Computed values

r²SCAN gives Ni7Si8 (P2/m) an interband ε2 at 3 eV of 15 and an interband ε2 at 5 eV of 13.
r²SCAN gives MgRh2Sn4 (R-3m) a λ_dip (reflectance) of 520 nm and a dip reflectance of 44 %.
r2SCAN+rVV10 predicts that Sb-121 Mossbauer data on Ba2CaAg3Sb4 (P-4m2) has a ⟨δ⟩ relative to InSb of -0.11 mm/s.
r²SCAN predicts that CdSiTeO6 (P-31c) has a Si–O nearest-neighbor distance of 1.80 angstrom, a Te–O nearest-neighbor distance of 1.92 angstrom and a Cd–O nearest-neighbor distance of 2.32 angstrom.